Calculated properties

Task: estimate the r2SCAN meta-GGA result for an In atom (bonded to 5 O; 3.82 Å from the defect) at an O vacancy (charge 0; the missing O was bonded to 4 In; nearest metals In at 1.7 Å, In at 2.2 Å, In at 2.4 Å, In at 2.8 Å and In at 3.3 Å) in amorphous InGaO_x (In/Ga = 3/1) (remark: such values missed their lab check, which had only other elements; a learned potential made the glass; it may ionize in a larger cell).
Answer: ¹¹⁵In quadrupolar coupling constant C_Q 366 MHz and EFG asymmetry parameter η 0.15

Task: estimate the r2SCAN meta-GGA result for Zr incorporated on the Mo sublattice (Zr_Mo) in orthorhombic MoN (molybdenum mononitride) in Pnma (remark: not checked against measurements; the perfect host can distort, which makes this less sure).
Answer: heat of solution of zirconium (references: bulk Zr and bulk Mo) -1.86 eV

Task: estimate the r²SCAN-D4/SMD//B3LYP-D4 result for Si–N bond cleavage in water of the SiON model cluster Si(OSiH3)(NH2)2–NHSiH3 by HF2⁻ accompanied by NH4⁺ (3 additional explicit water molecules, 1 M preassociated etchant, associative pathway) (remark: this method missed its lab check).
Answer: G_rel of the reactant complex (RC) at 25 °C, with the infinitely separated reactants set to zero 13.2 kJ/mol, Gibbs free energy of the first transition state (Si-F bond formation) relative to the separated reactants at 25 °C 18.9 kJ/mol, ΔG of the first intermediate (adduct) vs. separated reactants at 25 °C -41.8 kJ/mol, free energy at 25 °C of the second activated complex (2 hydrogen transfers) relative to the sum of the individual reactant free energies -17.9 kJ/mol, relative Gibbs energy of the adduct INT2 (25 °C, separated reactants as zero) -33.3 kJ/mol and ΔG‡ for Si-F bond formation via TS3 measured from the separated reactants at 25 °C -6.6 kJ/mol

Q: What does rev-vdW-DF2 give for SiOC(CH3)(CHC(CH3)(O)) adsorbed on Co/Si-terminated CoSi2(110)?
A: The O–Si bond distance in the adsorbate is 1.68 Å.

Task: estimate the r2SCAN meta-GGA result for Si incorporated on the Y sublattice next to the O vacancy (Si_Y–V_O) in cubic yttrium sesquioxide in Ia-3 (Y site (6 × O, 2.25–2.33 Å), q = +1) (remark: such values missed their lab check, which had only other elements).
Answer: ΔEB(Y 3d) w.r.t. perfect bulk (initial-state approx., 1 atom, 2.9 Å from defect center) 0.29 eV, ΔEB(Y 3d) w.r.t. perfect bulk (initial-state approx., 1 atom, 3.0 Å from defect center) 0.37 eV, ΔEB(Y 3d) w.r.t. perfect bulk (initial-state approx., 1 atom, 3.1 Å from defect center) 0.58 eV, ΔEB(Y 3d) w.r.t. perfect bulk (initial-state approx., 1 atom, 3.7 Å from defect center) 0.46 eV, yttrium 3d initial-state core-level shift (CLS) in binding energy with respect to the pristine crystal, for the one atom with the lower value among 2 inequivalent types 3.9 Å from the center of the defect 0.13 eV and initial-state Y 3d core-level shift (CLS, binding-energy scale) from pristine bulk for one atom in the shell 3.9 Å from the defect center, higher in value of the shell's 2 site classes 0.45 eV

Q: What does r2SCAN meta-GGA give for an O atom (of a hydroxyl; neighbours Ga at 1.92 Å (which has 4 O), Ga at 2.17 Å (5 O); H at 0.974 Å; 0.97 Å from the defect) at interstitial H (charge -1; as a hydroxyl; nearest metals Ga at 2.5 Å, Ga at 2.8 Å, Ga at 2.8 Å, Ga at 2.8 Å and Zn at 3.2 Å) in amorphous GaZnO_x (Ga/Zn = 5/1) (remark: not checked against measurements; a learned potential made the glass; metals trap two of the electrons; without the cell's charged background, about 0.2 eV higher per unit of positive charge; with the core hole its sign may differ)?
A: The O 1s BE shift (initial state only) vs. mean O BE of the defect-free film is 0.48 eV and the O 1s binding energy shift in the initial-state approximation, relative to the same atom without the defect is 0.79 eV.

Q: What does RPBE//rev-vdW-DF2 give for OOH on the (0001) surface of ruthenium precovered with 5.9 C2H5 species per nm² (surface cell area 1.02 nm²) (remark: the same calculation in rev-vdW-DF2 missed its lab check on clean surfaces; an adsorbed state may be short-lived)?
A: The formation energy ΔEf with respect to gaseous H2O and H2 is 4.21 eV.

Task: estimate the RPBE on rescaled r²SCAN geometries result for the Ni_Cu + B_i defect complex in cubic Cu (copper) in Fm-3m (supercell of 108 sites, pair distance 4.03 Å, 1 shared host neighbour, B with 6 neighbouring Cu) (remark: not checked against measurements; the lone B has another site of nearly the same energy; may not be converged with the k-mesh).
Answer: binding energy (positive for attraction) 0.000 eV

Task: estimate the PBEsol ΔSCF on r²SCAN+rVV10 geometries result for an F atom (in F5W; bonded to W; F-W 1.85 Å; one of 4 alike) of the adsorbed product of the step O-H* + WF6 → O-WF5* + HF on GaAs(110), with one OH on each top Ga and one H on each top As (coverage 0.74 per nm²) (remark: not checked against measurements; the surface is metastable, as it has a lower form; the product may have lower forms; less sure, as electrons probably drifted into a level that the hole pulls down).
Answer: F 1s XPS chemical shift referenced to the F atom bonded to W in the free WF6 molecule -2.98 eV

Q: What does r²SCAN molecular dynamics give for the Al knock-on in cubic AlAs (aluminium arsenide) in F-43m (10.9 eV transferred to an atom coordinated to 4 As, single event, 144 atoms per cell, 0 K, initial momentum along [-1 1 0.2], 43° off the direction to a bonded atom, Al lying 4.0 Å downrange at a lateral offset of 0.6 Å)?
A: The residual Al vacancy count is 1, the residual As vacancy count is 0.00, the number of displaced atoms remaining (interstitial, off-site or antisite) is 1, the like-atom replacement count is 0.00 and the distance between the initial and final positions of the primary knock-on atom (PKA) is 4.8 Å.

Task: estimate the r²SCAN on HSE06 geometries result for S incorporated on the O sublattice next to the O vacancy (S_O–V_O) in α-quartz silicon(IV) oxide in P3_221 (charge +1, spin 1/2, about C1 symmetry, nucleus: O with 2 Si at 1.61 to 1.63 Å, 1.63 Å from the atom with the most spin) (remark: this charge is never the stable one).
Answer: CQ(¹⁷O) -4.59 MHz and site spin magnetisation (Voronoi-cell integration) 0.068 electrons

Task: estimate the optB88-vdW//rev-vdW-DF2 result for CH3O on Rh(111) with 1.9 preadsorbed MeCp ligands per nm² (surface cell area 1.57 nm²) (remark: the same calculation in rev-vdW-DF2 missed its lab check on clean surfaces; the clean surface's cell may differ in width).
Answer: adsorption energy difference from the bare surface (positive if weaker) 0.12 eV

Q: What does HSE06 hybrid DFT give for vanadium incorporated on the Al sublattice in sapphire (aluminum(III) oxide) (charge 0, spin 1, about C3 symmetry, nucleus: Al with 6 O at 1.84 to 1.98 Å, 3.24 Å from the atom with the most spin, mean of 3 alike) (remark: the isotropic part lacks core polarization)?
A: The smallest-magnitude principal value of the ²⁷Al hyperfine tensor is 4.19 MHz, the aluminum-27 A-tensor principal value ranked second by magnitude is 4.35 MHz and the ²⁷Al principal hyperfine constant Aii (largest in magnitude) is 6.51 MHz.

Task: estimate the r2SCAN meta-GGA result for an extra Ir atom in amorphous ZrSiO4 (charge +1, mean over cells) (remark: a learned potential made the glass).
Answer: Bader charge of Ir at the start of migration 0.52 e, initial-state total magnetic moment for migration 0.0 μ_B, shortest interatomic distance to Ir in the initial state of migration 2.04 Å and deformation energy of the glass, initial site of the hop 2.04 eV

Q: What does harmonic transition-state theory on rev-vdW-DF2 give for the dissociation of adsorbed NH3 into adsorbed NH2 and H on the Ir(211) surface precovered with 1.6 MeCp ligands per nm² (surface cell area 1.82 nm²) (remark: this method missed its lab check on clean surfaces' barriers)?
A: The log10 of the forward rate constant in s⁻¹ at 200 °C is 5.1, the log10 of the forward rate constant in s⁻¹ at 300 °C is 6.5, the log10 of the forward rate constant in s⁻¹ at 400 °C is 7.5 and the log10 of the reverse rate constant in s⁻¹ at 300 °C, per site at unit coverages is -0.1.

Task: estimate the HSE06-D3(BJ)//r²SCAN+rVV10 result for the etch step (*Ge)(*GeH)Ge(OH)2 + H2O(g) → (*GeH)Ge(OH)3 + *GeH (H2O breaking the Ge-Ge back bond; once the site has reacted with 1 H2O) on Ge(110), with one H on each top Ge atom (1.36 nm² cell) (remark: not checked against measurements).
Answer: energy change on adsorption of the intact reactant (negative if bound) -0.45 eV and reaction energy ΔEr (product relative to isolated reactants) -0.26 eV

Q: What does r2SCAN meta-GGA give for vacancy-assisted Cd migration in cubic Al (aluminium) in Fm-3m (substituting for Al, as a complex with a vacant Al site)?
A: The Cd magnetic moment in the lowest-energy configuration is 0 μ_B, the ground-state relaxation volume is 2.5 Å3 and the shortest Cd-Al distance in the lowest-energy state is 2.82 Å.

Task: estimate the r2SCAN meta-GGA result for an O atom (bonded to 1 In, 1 Ga and 2 Zn; 2.51 Å from the defect) at an O vacancy (charge +2; the missing O was bonded to 2 Ga and 1 Zn; nearest metals Ga at 1.9 Å, Zn at 2.1 Å, Ga at 2.6 Å, Ga at 3.2 Å and Zn at 3.3 Å) in a-InGaZnO (In:Ga:Zn = 1:3:2) (remark: not checked against measurements; a learned potential made the glass; without the cell's charged background, about 0.2 eV higher per unit of positive charge; with the core hole its sign may differ).
Answer: O 1s BE shift (initial state only) vs. mean O BE of the defect-free film 0.36 eV and O 1s binding energy shift in the initial-state approximation, relative to the same atom without the defect 0.39 eV

Task: estimate the result of a mean-field microkinetic model on RPBE//rev-vdW-DF2 (worse than guessing on published processes) for thermal ALD of W on W(110) from WO2Cl2, then CO (doses: 10 Pa for 2 s then 100 Pa for 10 s, with 5 s purges) (remark: this model missed its lab check; saturation is unsure, as dense layers rebuild the surface; no growth of W; that may be false, as this functional puts deposition too far uphill).
Answer: net W gain per ALD cycle at a substrate temperature of 100 °C 0.00 atoms/nm², net W gain per ALD cycle at a substrate temperature of 200 °C 0.00 atoms/nm² and net W gain per ALD cycle at a substrate temperature of 400 °C 0.080 atoms/nm²

Q: What does r²SCAN+rVV10 give for the reaction O-H* + (O)2SiCl2* → (O)3SiCl* + HCl (later ligand exchange; following O-H* + SiCl4 → O-SiCl3* + HCl and then O-H* + O-SiCl3* → (O)2SiCl2* + HCl; the grafted Si is bonded to three O of the surface) on hydroxylated monoclinic HfO2(001), with 7.6 bridging OH per nm² (1.06 nm² supercell) (remark: the saddle covers only part of the step; the saddle may be that of another motion)?
A: The saddle-point distance R(H···Cl) of the bond formed in the reaction is 1.41 Å, the saddle-point distance R(O···H) of the bond broken in the reaction is 1.40 Å, the saddle-point distance R(Si···Cl) of the bond broken in the reaction is 4.20 Å and the saddle-point distance R(Hf···Cl) of the bond broken in the reaction is 6.32 Å.

Q: What does DFT (PBEsol) give for sphalerite-structure AlN:(B,Y) with 8.33 at.% B and 8.33 at.% Y relative to all cations (fully relaxed, single Al40B4Y4N48 SQS) (remark: not checked against measurements)?
A: The ΔE relative to wurtzite is 45.5 meV per formula unit.

Task: estimate the rev-vdW-DF2 result for the elementary step SiFCH3* → CH3* + SiF* on Ti5Si3(0001) with mixed Si/Ti termination (remark: not checked against measurements; the program warned about an electronic state).
Answer: energy change of the surface reaction, each species adsorbed on its own -0.24 eV

Q: What does r2SCAN meta-GGA give for O interstitial near the SiO2/Si3N4 interface (on the a-SiO2 side, 3.0 Å from interface 1, bonds to Si: 2 at charge 0, 2 at charge -2) (remark: one site in one model; shallow levels aren't counted; the defect moves or rebonds away from this site; its depth differs with its charge)?
A: The stable charge state at the a-Si3N4 VBM is 0.00 e and the stable charge q with the Fermi energy at the amorphous Si3N4 conduction-band edge is -2 e.

Q: What does r²SCAN with HSE06 band edges give for Er incorporated on the Al sublattice (Er_Al) in monoclinic YAl3N4 in Cm (atomically ordered alloy, substitution at the 2a Wyckoff site, 4 neighbouring N atoms, average site–N distance 1.96 Å)?
A: The only stable charge state is 0.00 e.

Q: What does r2SCAN meta-GGA give for trigonal Ni2Al3 in P-3m1 (D5₁₃, shear plane (10-11), shear direction [-12-10], other five stress components held at zero) (remark: not checked against measurements; the indices depend on the axes' setting, which may be turned 180° about c from the usual one)?
A: The γ_eng at τ_peak is 28 %.

Task: estimate the PBE0-D3(BJ)//ωB97X-D3(BJ) result for the gas-phase dissociative electron attachment e⁻ + LaEt2(NH2) → LaEt2⁻ (rearranged) + NH2 (remark: not checked against measurements).
Answer: thermodynamic threshold (T = 0 K) 3.43 eV

Q: What does binary-encounter-Bethe (BEB) theory on G0W0 levels//ωB97X-D3(BJ) give for gaseous HfCl(NH3) (name: amminechlorohafnium) (remark: not checked against measurements)?
A: The Maxwellian electron-impact ionization rate coefficient at Te = 2 eV is 4e-15 m³/s, the Maxwellian electron-impact ionization rate coefficient at Te = 3 eV is 1.5e-14 m³/s, the Maxwellian electron-impact ionization rate coefficient at Te = 5 eV is 5.2e-14 m³/s and the Maxwellian electron-impact ionization rate coefficient at Te = 10 eV is 1.6e-13 m³/s.

Task: estimate the r²SCAN+rVV10 with HSE06 band edges result for a Si interstitial (Si_i) in triclinic ordered GeSe0.75S0.25 in P-1 (alloy with ordered site occupancies) (remark: a lower state may be missing; a further charge may be stable).
Answer: lowest thermodynamically stable charge state -2 e

Q: What does HISS give for Cu incorporated on the Zn sublattice (Cu_Zn) in ZnTe (zinc telluride) (total spin moment of 1 μB in the 0 charge state and 0 μB in the -1 charge state) (remark: from an extrapolated curve; such values missed their lab check)?
A: The lattice relaxation energy in charge state 0, starting from the relaxed structure of charge state -1 is 0.08 eV and the S (q = 0, from the q = -1 geometry) is 6.1.

Task: estimate the r²SCAN+rVV10 result for a parallel bilayer of CdCl2 on ZrSe2 with its upper layer shifted 5/12 of the cell's long diagonal from AbC CaB stacking (sites lettered from the bottom, anions in capitals, strained to a common lattice, AbC AbC is at 1/3) (remark: not checked against measurements).
Answer: E − E(AbC AbC) 9.01 meV per unit cell, interlayer distance between facing atomic planes 3.146 Å and potential step (top vacuum minus bottom vacuum) 65.2 mV

Task: estimate the LAK ΔSCF on r²SCAN geometries result for a Zn atom (neighbours O at 1.84, 1.85 and 1.96 Å; nearest metal Zn at 2.77 Å; 3.69 Å from the defect) at an O vacancy (charge +2; the missing O was bonded to 1 Ga and 3 Zn; nearest metals Ga at 1.8 Å, Zn at 2.0 Å, Zn at 2.3 Å, Zn at 2.5 Å and Ga at 2.9 Å) in a-InGaZnO (In:Ga:Zn = 1:1:4) (remark: not checked against measurements; a learned potential made the glass; without the cell's charged background, about 0.2 eV higher per unit of positive charge).
Answer: EB(Zn 2p) − ⟨EB(Zn 2p, defect-free film)⟩ 0.76 eV

Q: What does PBEsol on HSE06 geometries give for Si incorporated on the Hf sublattice next to Ta incorporated on the Hf sublattice (Si_Hf–Ta_Hf) in ordered Hf0.5Zr0.5O2 in Pc (polar orthorhombic phase, Hf and Zr in alternate (001) planes, charge 0, spin 1/2, about C1 symmetry, nucleus: Zr with 7 O at 2.06 to 2.26 Å, 3.35 Å from the atom with the most spin) (remark: hardly checked against measurements for such a metal; this charge is never the stable one; the isotropic part is numerically unsure by about 3 MHz; the isotropic part lacks core polarization)?
A: The isotropic component of the ⁹¹Zr hyperfine tensor is -2.50 MHz.